Calculated properties

Formula; Symmetry; System; Theory; Remark; Result
tetragonal STO; I4/mcm, #140; Mg dopant on a Ti site paired with H at an interstitial site (Mg(Ti)–H(i)), charge 0, spin 1/2, about C1 symmetry, nucleus: Ti with 6 O at 1.85 to 2.08 Å, 2.02 Å from the atom with the most spin; HSE; "this charge is never the stable one; some of the distortion may be the host's own"; "net p spin on the atom (in its PAW sphere) -0.004 electrons; net d spin on the atom (in its PAW sphere) -0.030 electrons"
amorphous Ga-Zn-O with Ga:Zn = 1:1; -; O atom (bonded to 2 Ga and 2 Zn at 1.88 to 2.03 Å), defect-free, quenched sample 3; HSE06 on r²SCAN geometries; "such values missed their lab check; a learned potential made the glass"; quadrupole coupling C_Q of ¹⁷O 1.53 MHz
tetragonal ordered AlSb0.5As0.5; P-4m2, #115; Pd dopant on an Al site (Pd(Al)), an ordered alloy; DD-RSH-CAM; -; "zero phonon line (hole capture at charge -1) 0.78 eV; relaxation energy (hole capture at charge -1) 0.22 eV; mean phonon energy (hole capture at charge -1) 23 meV; lower bound on the Huang Rhys factor (hole capture at charge -1) 9.5; classical barrier to nonradiative capture (hole capture at charge -1) 0.36 eV; emission peak if radiative (hole capture at charge -1) 0.56 eV"
bare (111)-oriented iridium surface; -; "C atom (in C2H6Al; bonded to 3 H and Al) of the adsorbed product of the step AlHMe2 → AlMe2* + H*, coverage 0.98 per nm²"; r²SCAN on r²SCAN+rVV10 geometries; the product may have lower forms; "Bader charge of C (ground state) -0.77 e; Bader charge of C (with the core hole, counting its charge) -1.34 e; adsorbate's gain of Bader electrons with the core hole (which overstates the charge transfer) 0.49"
single chromium adatom supported on monolayer ZrS2 in the 1T phase; -; -; rev-vdW-DF2; "the same calculation in r2SCAN+rVV10 missed its lab check on barriers; a closer site of lower spin may have been missed"; hopping diffusion barrier in the easiest direction 0.733 eV
pristine MgO(100); -; one impact of a neutral 5 eV H atom, incident along the normal, aimed at a point 0.1 Å from the highest Mg atom, on a line that passes 0.10 Å from Mg at the top and 0.09 Å from O 2.1 Å below the top, slab at 0 K, at the moment of the greatest force on the projectile; PBEsol on r²SCAN geometries; "not checked against measurements; one trajectory, not a mean"; potential energy (relative to the slab at rest and the projectile far away) 4.63 eV
reaction Ni(iPr-amd)2(g) + 3 Al(N(CH3)2)3(g) → NiAl3(s) + HiPr-amd(g) + CH3CHCH2(g) + 9 CH3NCH2(g) + CH3CCH(g) + CH3CN(g) + 9/2 H2(g) + NH3(g); -; HiPr-amd: N,N'-diisopropylacetamidine, iPr-amd: N,N'-diisopropylacetamidinate; RPBE//rev-vdW-DF2; this method missed its lab check, putting depositions too far uphill; "electronic reaction energy 10.12 eV; reaction free energy with each gas at 1 bar (200 °C) -2.70 eV; reaction free energy with each gas at 1 bar (300 °C) -4.97 eV; reaction free energy with each gas at 1 bar (400 °C) -7.25 eV"
antipolar o-Hf0.5Zr0.5O2 (Pbca) with 12.5% of cation sites occupied by Y and 6.25% by Mo; -; stress-free, one quasi-random Hf13Zr13Y4Mo2O64 cell; HSE06 on r²SCAN+rVV10 geometries; not checked against measurements; calculated band gap (counting any defect levels) 3.08 eV
ligand redistribution Ti(CH3)2I2(g) + Al(CH3)3(g) → Ti(CH3)3I(g) + Al(CH3)2I(g); -; -; r²SCAN-D4//ωB97X-D3(BJ); not checked against measurements; reaction enthalpy at 298 K 21.0 kJ/mol
CoCl2* + H* -> CoCl* + HCl* on Al/Co-terminated CoAl(110), H precoverage 6.6 per nm²; -; 0.91 nm² cell; optB88-vdW//rev-vdW-DF2; "the same calculation in rev-vdW-DF2 missed its lab check on clean surfaces' barriers; only an estimate, as no saddle converged"; "activation barrier from the separately adsorbed reactants 1.26 eV; reverse activation barrier from the separately adsorbed products 0.15 eV; energy of the transition state less that on the clean surface, both relative to the gas -0.39 eV"
bare (0001)-oriented cobalt surface; -; ordered monolayer of the carboxylic acid C12H25NO2 (R-COOH → RCOO* + ½ H2, R = 11-aminoundecyl), 3.81 molecules per nm², 1 per cell; r²SCAN+rVV10 on rev-vdW-DF2 geometries; "this kind of calculation missed its lab check; such changes were mostly too negative"; change in work function on coating -2.01 eV
zinc-blende GaP; F-43m; interstitial Cr, in the lowest form on its migration path; HSE; not checked against measurements; "relaxation volume (charge +1, Fermi level at the valence band top) 12.8 Å³; relaxation volume (charge +1, Fermi level at the conduction band bottom) 9.6 Å³"
hydroxylated (101) face of α-cristobalite SiO2 with 4.9 OH nm⁻² present as single silanols; -; "gain peak (mostly the O-H stretch of weakly hydrogen-bonded OH bonded to Si; the higher in wavenumber of 2 such) in the infrared difference spectrum (after less before, reacting groups only, field normal to the surface, 20 cm-1 line width) of the step Hf-O-H* + AlMe3 → Hf-O-AlMe2* + CH4 (earlier: HfCl4 binds at O-H and loses Cl as HCl, then H2O replaces the grafted group's Cl with OH, releasing HCl (three times)), 1.6 nm² cell"; r²SCAN+rVV10; "such values missed their lab check in r2SCAN+rVV10; the product may have lower forms"; harmonic wavenumber 3769 cm-1
In2SSe2 quintuple layer of α-In2Se3 type (Se-In-S-In-Se from the top); -; in a form with sixfold metals and the middle anion off-centre, on the polar form's lattice; DFT-LDA; not checked against measurements; energy relative to the polar form 36.87 meV per 5-atom cell
amorphous In-Ga oxide (In:Ga = 1:5); -; "O atom (bonded to 2 Ga; 3.18 Å from the defect) at an O vacancy (charge 0; the missing O was bonded to 1 In and 2 Ga; nearest metals Ga at 1.3 Å, Ga at 1.8 Å, In at 2.4 Å, Ga at 3.3 Å and Ga at 3.6 Å)"; r²SCAN; "not checked against measurements; a learned potential made the glass; with the core hole its sign may differ"; "initial-state O 1s binding-energy shift (relative to its element's mean in the defect-free film) -1.36 eV; initial-state O 1s binding-energy shift (relative to the same atom without the defect) -0.06 eV"
the aqueous cleavage of the Si-O bond of Si(OSiH3)F2-OSiH3 (a cluster model of SiO2) by F⁻; -; 1 further explicit water, etchant at 1 mol/L, associative path; ωB97M-V/SMD//B3LYP-D4; "this method missed its lab check; with so few waters the barrier may be far off"; "Gibbs energy barrier at 25 °C (largest rise from the reactants or any minimum reached first) 85.9 kJ/mol; log10 of the Eyring rate per bond in s⁻¹ (25 °C, 1 mol/L of etchant) -2.3"
SiMe3(NHSiMe3) adsorbed on a free monolayer of WS2; -; coverage 0.72 per nm², intact; rev-vdW-DF2//r²SCAN+rVV10; not checked against measurements; adsorption energy (negative if bound) -0.53 eV
a-In–Ga–Zn–O with cation ratio In:Ga:Zn = 3:1:1; -; "O atom (bonded to 4 In; 3.93 Å from the defect) at an O vacancy with one H 2.8 Å away (charge -1; as H on metal; the missing O was bonded to 3 In; the metals nearest to the vacant site are In at 1.6 Å, In at 1.8 Å, In at 2.3 Å, In at 3.2 Å and Ga at 3.6 Å)"; r²SCAN; "not checked against measurements; a learned potential made the glass; it may ionize in a larger cell; metals trap two of the electrons, and in HSE06 such forms are almost never as stable as charge +1; without the cell's charged background, about 0.2 eV higher per unit of positive charge; with the core hole its sign may differ"; "initial-state O 1s binding-energy shift (relative to its element's mean in the defect-free film) 0.04 eV; initial-state O 1s binding-energy shift (relative to the same atom without the defect) 0.01 eV"
rutile germania; -; K dopant on a Ge site (K(Ge)); r²SCAN with HSE06 band edges + a polaron self-interaction correction; "the host's gap may be too narrow; the carriers probably lie mostly on the host's atoms"; "transition level above valence band (-2/-3) 2.37 eV; transition level below conduction band (-2/-3) 1.39 eV"
S-doped 3C-SiC (F-43m) with 6.25% of the Si sites substituted (3.0×10²¹ cm⁻³); -; periodic array of neutral dopants, at the undoped r2SCAN lattice, site symmetry 3m; r²SCAN; "not checked against measurements; another form is close in energy, and other methods may prefer it"; "linear lattice strain per dopant density 0.64 Å³; calculated change in the band gap from the dopants' lattice strain alone 0.004 eV"
monoclinic HfO2; P21/c; C on O's site next to Sn on Hf's site, charge +1, spin 1/2, on the O site with 3 Hf at a mean 2.08 Å, about C1 symmetry; r²SCAN on HSE06 geometries; this charge is never the stable one; "net spin on all the C atoms 0.68 electrons; net spin on all the Hf atoms 0.10 electrons; net spin on all the O atoms 0.22 electrons; net spin on all the Sn atoms -0.01 electrons"
GeSe (amorphous); -; reaction Ge-Ge + HCl → Ge-Cl + H-Ge of one molecule with one Ge-Ge bond, at one 2.58 Å bond picked for a low transition state, with the attacked Ge bonded to 3 Se and 1 Ge, and the leaving Ge to 1 Se and 2 Ge at angles of 93° and 97° to the bond; PBE0-D3(BJ) on r²SCAN+rVV10 geometries; "not checked against measurements; a learned potential made the glass"; energy of the molecule beside the bond before it reacts (relative to the free gas and the empty glass) 0.29 eV
SiH2Cl2(ads) → SiHCl2(ads) + H(ads) on Me-amd-precovered (1.9 nm⁻²) Ni/Si-terminated NiSi(111); -; 1.54 nm² cell, Me-amd: N,N'-dimethylacetamidinate; harmonic transition-state theory on optB88-vdW//rev-vdW-DF2; "the same calculation in rev-vdW-DF2 missed its lab check on clean surfaces' barriers; the layer rearranges into a higher form than its reference, and a lower one may exist; the barrier may be too high, as the path starts above the reactants' lowest state; the search may have missed a lower arrangement of the layer; the saddle is mainly another motion than the bond's breaking"; log10 of the backward rate constant in s⁻¹ (300 °C, per site at unit coverages) -1.5
monoclinic gallium(III) oxide; -; Pd dopant on a Ga site (Pd(Ga)), on the Ga site with 6 O neighbours at a mean 2.00 Å, net spin 1 μB at charge 0 and 2 μB at charge -1; DD-r²SCAN; such values missed their lab check; "vertical emission energy if radiative (electron capture at charge 0) 0.64 eV; vertical photoionization energy (electron release from charge -1) 3.33 eV"